Crystal & Symmetry & Method & Theoretical bandgap [eV] \\
\hline
Cs2CdPdCl6 & I4/mmm & HSE06 & 1.83 \\